Computed values

We ran r²SCAN ΔSCF on an O atom (of a hydroxyl; neighbours Zn at 1.97 Å (which has 4 O), In at 2.10 Å (5 O); H at 0.974 Å; 0.97 Å from the defect) at an O vacancy holding two H (charge +2; as one H on metal and a hydroxyl; the missing O was bonded to 3 In and 1 Zn; nearest metals Zn at 1.9 Å, In at 2.1 Å, In at 2.2 Å, Ga at 3.7 Å and In at 3.8 Å) in amorphous indium gallium zinc oxide with an atomic ratio of In:Ga:Zn = 2:1:2 (remark: a learned potential made the glass; without the cell's charged background, about 0.2 eV higher per unit of positive charge) and found that its ΔBE(O 1s) relative to the O mean in the defect-free film is 1.86 eV.

When the P-O pair (P_Si–O_i) in alpha-quartz SiO2 (P3221) (total spin moment of 0 μB in the +1 charge state and 1 μB in the 0 charge state, with a metastable structure in the 0 charge state) is calculated with r2SCAN (remark: one vibration describes it poorly; such barriers missed their lab check, and real ones can be far lower), the hole capture barrier E_b (classical, CCD, initial charge state q = 0) is 0.31 eV.

We ran r²SCAN on HSE06 geometries on Ni on the Si site (NiSi) in zinc-blende SiGe (an ordered alloy, charge -1, spin 1/2, about Cs symmetry, nucleus: Ni with 4 Ge at 2.29 to 2.35 Å, part of the defect and with the most spin) (remark: transition-metal guests' couplings missed their lab check; not the lowest state that a search found; not HSE06's ground state; the orbital term is left out, and may be large) and found that its b(⁶¹Ni) (A∥ = a_iso + 2b) is 29.5 MHz.

We ran LAK on r²SCAN geometries on an O atom (of a hydroxyl; neighbours Ga at 2.01 Å (which has 4 O), Ga at 2.01 Å (3 O); H at 0.970 Å; 0.97 Å from the defect) at interstitial H (charge -1; as a hydroxyl; nearest metals Ga at 2.4 Å, Ga at 2.5 Å, Ga at 2.6 Å, Ga at 3.1 Å and Ga at 3.2 Å) in amorphous gallium-zinc oxide (5:1 Ga:Zn) (remark: such values missed their lab check; a learned potential made the glass; metals trap two of the electrons; includes a lasting rearrangement of the glass) and found that its ¹⁷O C_Q is -7.00 MHz and its electric-field-gradient (EFG) asymmetry η is 0.37.

When Nb in place of one Rh atom 2.2 Å below the Rh(111) surface is calculated with BEEF-vdW on rescaled rev-vdW-DF2 geometries (remark: the same calculation in rev-vdW-DF2 missed its lab check on pure metals), the Nb_Rh defect formation energy with chemical potentials from solid Nb and solid Rh is -2.39 eV and the energy of segregation from the corresponding site 4.3 Å deep to this site (negative if favorable) is -0.53 eV.

When C on O's site next to Ta on Hf's site in HfO2 (Pca21) (charge 0, spin 1/2, on the O site with 3 Hf at a mean 2.10 Å, about C1 symmetry, nucleus: Ta with 1 C at 1.96 Å and 6 O at 2.04 to 2.25 Å, part of the defect, 1.96 Å from the atom with the most spin) is calculated with DD-PBE0 on HSE06 geometries (remark: transition-metal guests' couplings missed their lab check; this charge is never the stable one; much of the isotropic part may be the PAW potential's error; the PAW potential made test molecules' isotropic parts too large; the electron may be partly the host's own; the orbital term is left out, and may be large; the isotropic part lacks core polarization), the isotropic part a_iso of the ¹⁸¹Ta hyperfine tensor is -76.2 MHz.

We ran RPBE on Nb_3 on θ-TaN(0001) terminated by 1 ML NH at the next N sites (unreacted on the surface) (remark: the same calculation in r2SCAN+rVV10 missed its lab check; rests on an intact structure that is metastable against reacting with the surface; an idealized termination) and found that its energy of the heaped or upright form relative to the flat-lying form is -0.25 eV.

When a random distribution of Br on the Ru sublattice of Ru (P63/mmc) (N_defects/N_sites = 3.1/100) is calculated with r²SCAN on PBEsol geometries, the estimated relative weight of Ru states in the Fermi-level PDOS is 99 % and the estimated relative weight of Br states in the Fermi-level PDOS is 1 %.